{"compound": "surface reaction SiH3CH3(a) → CH3(a) + SiH3(a) on Si-terminated Mo3Si(110) with Cl preadsorbed at 8.9 atoms nm⁻²", "system": "1.35 nm² surface supercell", "method": "RPBE//rev-vdW-DF2", "remark": "the layer rearranges into a higher form than its reference, and a lower one may exist; it binds differently on the clean surface", "coverage-induced shift of the transition-state energy from its clean-surface value, both relative to the gas phase [eV]": 4.20}
{"compound": "reaction Ru(CH2CHCH2)2(cod)* → Ru(CH2CHCH2)(CH2CCH2)(cod)* + H* on Ru(0001) precovered with 7.5 O per nm²", "system": "1.59 nm² cell, cod: 1,5-cyclooctadiene", "method": "optB88-vdW//rev-vdW-DF2", "remark": "the same calculation in rev-vdW-DF2 missed its lab check on clean surfaces' barriers; it binds differently on the clean surface", "coverage-induced shift of the transition-state energy from its clean-surface value, both relative to the gas phase [eV]": 0.40}
{"compound": "reaction RhCp(CO)2* → Rh(CO)2* + (Cp)* on Rh(211) precovered with 7.3 CO per nm²", "system": "1.78 nm² surface supercell", "method": "rev-vdW-DF2", "remark": "this method missed its lab check on clean surfaces' barriers; the barrier may be too high, as the path starts above the reactants' lowest state; the clean surface's value is doubtful", "coverage-induced shift of the transition-state energy from its clean-surface value, both relative to the gas phase [eV]": 1.84}
{"compound": "the reaction H2* → 2 H* on Mo(110) precovered with 2.3 (EtCp) per nm²", "system": "1.75 nm² cell", "method": "r2SCAN+rVV10//rev-vdW-DF2", "remark": "the same calculation in rev-vdW-DF2 missed its lab check on clean surfaces' barriers; the saddle has no imaginary mode on a rigid slab; the saddle is mainly another motion than the bond's breaking; the clean surface's cell may differ in width", "coverage-induced shift of the transition-state energy from its clean-surface value, both relative to the gas phase [eV]": 0.16}
{"compound": "the reaction Ni(acac)2* → Ni(CH3C(O)CC(CH3)O)(acac)* + H* on Al/Ni-terminated NiAl(110) precovered with 4.9 C2H5 per nm²", "system": "1.64 nm² cell, acac: acetylacetonate", "method": "optB88-vdW//rev-vdW-DF2", "remark": "the same calculation in rev-vdW-DF2 missed its lab check on clean surfaces' barriers; it binds differently on the clean surface", "coverage-induced shift of the transition-state energy from its clean-surface value, both relative to the gas phase [eV]": 1.28}
{"compound": "the reaction Ir(MeCp)(chd)* → Ir(chd)* + (MeCp)* on Ir(211) precovered with 7.7 CO per nm²", "system": "1.82 nm² cell, chd: 1,3-cyclohexadiene", "method": "rev-vdW-DF2", "remark": "this method missed its lab check on clean surfaces' barriers; it binds differently on the clean surface", "coverage-induced shift of the transition-state energy from its clean-surface value, both relative to the gas phase [eV]": 2.49}
{"compound": "reaction CoCp(CO)2* → Co(cyclo[CCHCHCHCH])(CO)2* + H* on Si-terminated CoSi2(111) precovered with 6.1 I per nm²", "system": "1.49 nm² surface supercell", "method": "rev-vdW-DF2", "remark": "this method missed its lab check on clean surfaces' barriers; the layer rearranges into a higher form than its reference, and a lower one may exist; the search may have missed a lower arrangement of the layer; it binds differently on the clean surface", "coverage-induced shift of the transition-state energy from its clean-surface value, both relative to the gas phase [eV]": 1.93}
{"compound": "reaction SiCl* + H* → HCl* + Si* on Si-terminated tetragonal WSi2(112) precovered with 14.5 O per nm²", "system": "1.24 nm² surface supercell", "method": "r2SCAN+rVV10//rev-vdW-DF2", "remark": "the same calculation in rev-vdW-DF2 missed its lab check on clean surfaces' barriers; the layer has a lower arrangement that the search missed; the barrier may be too high, as the path starts above the reactants' lowest state; the surface itself rearranges; the layer rearranges into a higher form than its reference, and a lower one may exist; may include a further rebuilding of the surface; the clean surface was searched harder than the layer", "coverage-induced shift of the transition-state energy from its clean-surface value, both relative to the gas phase [eV]": 1.64}
{"compound": "reaction ScCp2Cl* → ScCp2* + Cl* on Al/Sc-terminated Al3Sc(111) precovered with 3.4 CH3CH(CH2)CH3 per nm²", "system": "2.03 nm² surface supercell", "method": "optB88-vdW//rev-vdW-DF2", "remark": "the same calculation in rev-vdW-DF2 missed its lab check on clean surfaces' barriers; the barrier may be too high, as the path starts above the reactants' lowest state; it binds differently on the clean surface", "coverage-induced shift of the transition-state energy from its clean-surface value, both relative to the gas phase [eV]": 1.93}
{"compound": "SiH4* → SiH3* + H* step on PtSi(011) with Si termination, axes b < a < c, and 17.7 Pt per nm² preadsorbed", "system": "1.58 nm² surface supercell", "method": "rev-vdW-DF2", "remark": "this method missed its lab check on clean surfaces' barriers; the saddle has no imaginary mode on a rigid slab; it binds differently on the clean surface", "coverage-induced shift of the transition-state energy from its clean-surface value, both relative to the gas phase [eV]": -0.36}
{"compound": "SiH2Cl2(ads) → SiHCl2(ads) + H(ads) on iPr-amd-precovered (1.3 nm⁻²) Ni/Si-terminated NiSi(111)", "system": "1.54 nm² cell, iPr-amd: N,N'-diisopropylacetamidinate", "method": "rev-vdW-DF2", "remark": "this method missed its lab check on clean surfaces' barriers; the saddle is mainly another motion than the bond's breaking; the clean surface's cell may differ in width", "coverage-induced shift of the transition-state energy from its clean-surface value, both relative to the gas phase [eV]": -0.11}